Simulation summary

Ar diffusion along the coincidence interface of Rh(111) with Ti-terminated TiN(111), matched at 16:13 surface cells, rotated by 13.9°, TiN strained by -0.4% and -0.4% | DFT-PBEsol (remark: the same calculation in r2SCAN missed its lab check; an idealized interface) | energy difference between substitutional Ar and the most stable state of Ar there: 0.00 eV | relative energy of the substitutional Ar–vacancy pair on Rh sites, referenced to the most stable Ar state there: 0.50 eV